DFT results

With RPBE-D3//r²SCAN+rVV10, we obtain for PF5 adsorbed on hydroxylated α-Al2O3(0001), with 15.3 bridging OH per nm² (coverage 0.73 per nm², reacted: split into POHF4 (with OH from the surface, unbound) and F (on Al), 1 P-F bond opened) (remark: not checked against measurements; other products may be lower) an adsorption energy of the reacted state relative to the gas-phase molecule (negative if exothermic) of -1.61 eV.
Calculations on anatase-phase TiO2 with 2 La substituted for Ti and 1 O atom removed in a cell of 8 formula units (lowest arrangement found, stress-free, space group P1, the ideal anatase cell's axes a ≤ b, single domain at 0 K and fixed strain) with r²SCAN+rVV10 with PBEsol's Born charges and ε∞ (remark: this method missed its lab check; the anatase cell is probably only metastable; the anatase cell is partly reconstructed) yield an orientationally averaged static dielectric constant of 19.0, a static relative permittivity along the a axis of 26.0, a static κ along the b axis of 15.9 and a zero-frequency relative permittivity for E ∥ c of 15.2.
With r²SCAN+rVV10, we obtain for free-standing HfO2(111) (cubic P-43m parent phase, thickness of 5 cation layers) (with 2 × (O replaced by NH) on each face per 44 Å² cell) (remark: not checked against measurements; the film left that phase as it relaxed, and what it became depends on the search; sensitive to the arrangement of H) an expansion (+) or contraction (−) of the 1–2 cation layer spacing relative to bulk (numbering starts at the face with the higher vacuum level) of -0.2 %, an expansion (+) or contraction (−) of the 2–3 cation layer spacing relative to bulk (numbering starts at the face with the higher vacuum level) of 1.9 %, an expansion (+) or contraction (−) of the 3–4 cation layer spacing relative to bulk (numbering starts at the face with the higher vacuum level) of 1.6 % and an expansion (+) or contraction (−) of the 4–5 cation layer spacing relative to bulk (numbering starts at the face with the higher vacuum level) of 1.5 %.
With PBEsol ΔSCF on r²SCAN+rVV10 geometries, we obtain for a Cl atom (bonded to Mo, and to Si of the surface) of intact adsorbed MoOCl4 on dried amorphous SiO2 substrate with exposed, strained silicon sites and 1.4 × 10¹⁴ free OH groups per cm² (coverage 0.69 per nm²) (remark: not checked against measurements; one small patch, and a learned potential made the glass; the surface is metastable, as it has a lower form; at best metastable, as a reacted form is lower) a Cl 2p3/2 XPS chemical shift referenced to the Cl atom bonded to Mo in the free MoOCl4 molecule of 0.40 eV.
Calculations on an extra K atom in amorphous Na2Si2O5 (charge +1, mean over cells) with r²SCAN (remark: not checked against measurements; a learned potential made the glass) yield a ΔE‡ for 10 Å migration from the lowest-energy site of 1.08 eV.
With r²SCAN + a Boltzmann size-effect model, we obtain for nickel copper antimonide (NiCuSb2) [P-3m1] ((10-10) top surface, current in that plane and perpendicular to [-12-10], single crystal with fully diffuse surfaces) (remark: not checked against measurements; its bulk resistivity comes from a calculation that missed its lab check) a thin-film resistivity at 295 K and 5 nm thickness of 29.6 uOhm cm, a thin-film resistivity at 295 K and 10 nm thickness of 22.1 uOhm cm and a thin-film resistivity at 295 K and 20 nm thickness of 17.8 uOhm cm.
Calculations on the gas-phase dissociative ionization e⁻ + TaCl4(SMe) → TaCl4 + SMe⁺ + 2 e⁻ with PBE0-D3(BJ)//ωB97X-D3(BJ) (remark: not checked against measurements) yield a thermochemical reaction threshold ΔE(0 K) of 11.85 eV.
Calculations on the bcc Mo(110) / fluorite AuAl2(110) junction (listed from the bottom up, matched at 4:1 surface cells, strained by up to 2.4%, close-packed rows parallel) with RPBE (remark: the same calculation in r2SCAN missed its lab check; an idealized interface) yield a work of adhesion of AuAl2 on Mo of 3.01 J/m2.
With rev-vdW-DF2, we obtain for the reaction 7/2 [Al(N(CH3)2)3]2(g) + 3 [CuCl]3(g) → Cu9Al4(s) + 3 AlCl3(g) + 21 CH3NCH2(g) + 21/2 H2(g) (remark: this method missed its lab check, putting depositions too far uphill) a ZPE-uncorrected reaction energy (electronic energies only) of 23.19 eV, a free energy change of the reaction at 200 °C, 1 bar of each gas of -1.40 eV, a free energy change of the reaction at 300 °C, 1 bar of each gas of -5.70 eV and a free energy change of the reaction at 400 °C, 1 bar of each gas of -10.02 eV.
Calculations on the reaction SiH2Cl2(g) → SiHCl2* + H* (dissociative adsorption; SiHCl2 goes to the P atom and H to the Si atom) at the two atoms of one dimer (bare Si and bare P) on clean Si(001)-2×1 (2.36 nm² cell) with HSE06-D3(BJ)//r²SCAN+rVV10 (remark: not checked against measurements; its electronic state is in doubt) yield a pre-reaction adsorption energy, negative when bound of -0.64 eV and a ΔE_rxn from the separated reactants to the product of -1.72 eV.
With r²SCAN, we obtain for an Ar-for-Ni substitution in nickel monoaluminide [Pm-3m] a ΔV_rel, 216-site supercell of 17.0 Å3, a separation between the defect atom and its nearest Al neighbour of 2.66 angstrom and a Bader charge of the Ar defect atom of -0.43 e.
Calculations on SiHF2(a) → SiHF(a) + F(a) on the W(110) facet with r²SCAN+rVV10//rev-vdW-DF2 (remark: not checked against measurements) yield a surface reaction energy ΔE, each adsorbate in its own cell of -0.12 eV.
With DD-PBE0, we obtain for one N atom replacing one O atom in amorphous In-Ga-Zn oxide (In:Ga:Zn atomic ratio 3:1:1) (at an O site originally bonded to In at 2.03 Å, In at 2.06 Å, In at 2.09 Å) (remark: a learned potential made the glass; not checked against measurements, and a related check on crystals missed; one site in one model) an energy change on filling the oxygen vacancy from ½N2 (charge 0 before and -1 after, Fermi level at the conduction band edge, negative if favourable) of 1.19 eV and an energy change on filling the oxygen vacancy from ½N2 (charge +2 before and -1 after, Fermi level at the conduction band edge, negative if favourable) of 0.75 eV.
Calculations on dissociative ionization of gas-phase CFClI2 by electron impact to give CClI2⁺ + F + 2e⁻ with B2GP-PLYP-D3(BJ)//ωB97X-D3(BJ) (remark: this method's mean absolute error is over its lab check's limit) yield a thermochemical reaction threshold ΔE(0 K) of 11.74 eV.
With transition-state theory on r²SCAN+rVV10, we obtain for a lone Cu adatom on two epitaxial Ir monolayers strained to the in-plane lattice of the underlying Ru(0001) (remark: not checked against measurements; the program warned about an electronic state; the added element's arrangement is assumed; only a scale, as the barrier is under 3 kT) a hop frequency per pathway in the easiest direction at 400 °C of 1.4e+11 s⁻¹.
With B2GP-PLYP-D3(BJ)//ωB97X-D3(BJ), we obtain for the gas-phase ion-pair formation e⁻ + GaH2(OMe) → GaH(OMe)⁺ + H⁻ + e⁻ (remark: not checked against measurements) a thermochemical reaction threshold ΔE(0 K) of 9.80 eV.